DFT results

When an F atom (in a molecule with no bond to the surface; bonded to C; one of 6 alike) of intact adsorbed hexafluoroacetylacetone (enol) on α-cristobalite SiO$_2$(101) surface with 4.9 single silanol groups per nm² (adsorbate coverage of 0.61 per nm²) is calculated with PBEsol ΔSCF on r2SCAN+rVV10 geometries (remark: its lab check passed, but had no case like this), the F 1s core ionization energy (relative to the vacuum level of the surface with no adsorbate, calibrated using one experimental peak) is 694.42 eV.
We ran DFT (PBEsol) on substitutional Mg on the Si site in zinc-blende GeSi (F$\bar{4}$3m) (ordered model, q = -2) and found that its separation between the magnesium atom and each of its 4 nearest germanium atoms is 2.49 Å and its k$_{stretch}$(Mg–Ge) for the 4 nearest Ge atoms is 6.3 eV/Å².
We ran transition-state theory on rev-vdW-DF2//r2SCAN+rVV10 on the reaction O-H* + Zr(NMe2)4 → O-Zr(NMe2)3* + HNMe2 (Zr(NMe2)4 = tetrakis(dimethylamido)zirconium) on hydroxylated monoclinic ZrO$_2$($\bar{1}$11) with 4.5 bridging OH nm⁻² (1.33 nm² surface unit cell, gas-phase pressure of 10 Pa) (remark: this method missed its lab check on sticking probabilities; a lower path may exist) and found that its log10 of the reverse rate constant in s⁻¹ at 250 °C is 6.6 and its log10 of the fraction of impinging molecules that react at 250 °C is 0.0.
When wurtzite GaN with Si on 12.5% of the cation sites and compensating vacancies on 4.17% of the cation sites (stress-free, one quasi-random Ga40Si6N48 cell) is calculated with r2SCAN+rVV10, the crystal density is 5.717 g/cm^3, the effective polar phonon frequency perpendicular to c is 563 1/cm and the effective polar phonon frequency along c is 538 1/cm.